According to rVV10, V₂SSeTe₂ (space group No. 156) has a magnetic moment of 0.35 μB per atom. At the DFT (r2SCAN) level, Cu₂Co₂PtNi (space group No. 123) ((001) in-plane biaxial strain of +0.5%) shows a magnetic moment of 0.75 μB per atom. At the DFT (r2SCAN) level, RhPd₃ (space group No. 139) (remark: doubtful: two programs disagree under PBEsol) shows a magnetic moment of 0.65 μB per atom. According to MS-PBEl, VFeSb (space group P63/mmc) (-3% uniaxial strain along [1-100]) (remark: doubtful) has a magnetic moment of 0.51 μB per atom. According to PBEsol+SOC, Mn₂RuC₆P₆ (space group No. 162) (remark: not the ground state) has a magnetic moment of 0.67 μB per atom. According to v2-sregTM, Zr₂TiPd₂In₃ (space group No. 38) has a magnetic moment of 0.01 μB per atom. According to DFT (r2SCAN), θ-MnN ([110] axis strained uniaxially by -3%) has a magnetic moment of 0.00 μB per atom. At the rVV10 level, ordered CrSe₁.₅S₀.₅ (space group No. 8) (remark: doubtful) shows a magnetic moment of 0.00 μB per atom. At the LDA+U level, Ni4SnSiO8 (space group F-43m) (at 2 GPa) shows a magnetic moment of 0.57 μB per atom. According to DFT (r2SCAN), LaCo₂Sn₂B (space group No. 123) has a magnetic moment of 0.38 μB per atom. According to DFT-LDA, MoVS₃Te (space group No. 156) has a magnetic moment of 0.10 μB per atom. At the DFT (PBEsol) level, HfRuCoSi (space group F-43m) shows a magnetic moment of 0.25 μB per atom. At the MGGAC level, Sr₂CoAuP₂ (space group No. 187) (remark: doubtful) shows a magnetic moment of 0.28 μB per atom. At the hybrid DFT (HSE06) level, TiBiS₂ (space group No. 187) shows a magnetic moment of 0.23 μB per atom. According to PBEsol+SOC, BaSrFe₂C₆ (space group No. 225) has a magnetic moment of 0.48 μB per atom. At the PBEsol+SOC level, B2 CoHf (space group No. 221) shows a magnetic moment of 0.36 μB per atom. According to DFT (PBEsol), Co₂NiCu₃Zn₃Al₃ (space group No. 35) has a magnetic moment of 0.09 μB per atom. According to DFT-LDA, Fe2Ni2Ga (space group R-3m) has a magnetic moment of 1.23 μB per atom. According to DFT (PBEsol), Sr₂AgAuCo₂Si₄ (space group No. 21) has a magnetic moment of 0.22 μB per atom. At the DFT (r2SCAN) level, Pt₇Ni (space group No. 225) ((001) in-plane biaxial strain of -1%) (remark: doubtful) shows a magnetic moment of 0.41 μB per atom. At the AM05 level, NiPt (space group No. 12) shows a magnetic moment of 0.52 μB per atom. As measured, NiPt (disordered, Fm-3m) has a saturation moment per atom of 0.25 μB (disordered, vibrating sample magnetometer). According to DFT (r2SCAN), CoNi₃ (space group No. 166) has a magnetic moment of 1.01 μB per atom. Measurements on Co0.25Ni0.75 (alloy, Fm-3m) find a saturation moment per atom of 0.89 μB. According to DFT (PBEsol), Mn₃Pb (space group No. 63) has a magnetic moment of 1.23 μB per atom. According to DFT (PBEsol), BaSrCaFeO₅ (space group No. 44) (at 4 gigapascals) has a magnetic moment of 0.30 μB per atom.